{"formula": "In₆La₅Ba", "sg": "P2/m, No. 10", "xc": "r2SCAN meta-GGA", "bare plasma frequency ωpl [eV]": 2.48, "Fermi velocity vF (rms) [×10⁵ m/s]": 3.19, "ρ0λ product [×10⁻¹⁶ Ω m²]": 29.6, "smallest principal plasma frequency [eV]": 2.17, "Drude plasma energy (maximum over directions) [eV]": 2.70, "ρλ along the most favorable axis [×10⁻¹⁶ Ω m²]": 23.8}
{"formula": "YTi2Ga4", "sg": "I4/mmm", "xc": "r2SCAN meta-GGA", "bare plasma frequency ωpl [eV]": 2.70, "Fermi velocity vF (rms) [×10⁵ m/s]": 3.11, "ρ0λ product [×10⁻¹⁶ Ω m²]": 22.6, "smallest principal plasma frequency [eV]": 2.55, "Drude plasma energy (maximum over directions) [eV]": 2.96, "ρλ along the most favorable axis [×10⁻¹⁶ Ω m²]": 20.0}
{"formula": "SrLa2Ru", "sg": "R3m", "xc": "r2SCAN meta-GGA", "bare plasma frequency ωpl [eV]": 1.99, "Fermi velocity vF (rms) [×10⁵ m/s]": 3.43, "ρ0λ product [×10⁻¹⁶ Ω m²]": 44.0, "smallest principal plasma frequency [eV]": 1.90, "Drude plasma energy (maximum over directions) [eV]": 2.17, "ρλ along the most favorable axis [×10⁻¹⁶ Ω m²]": 37.8}
{"formula": "Rh₂VTa", "sg": "P4/mmm, No. 123", "xc": "r2SCAN meta-GGA", "bare plasma frequency ωpl [eV]": 4.41, "Fermi velocity vF (rms) [×10⁵ m/s]": 4.55, "ρ0λ product [×10⁻¹⁶ Ω m²]": 12.8, "smallest principal plasma frequency [eV]": 3.19, "Drude plasma energy (maximum over directions) [eV]": 4.91, "ρλ along the most favorable axis [×10⁻¹⁶ Ω m²]": 10.4}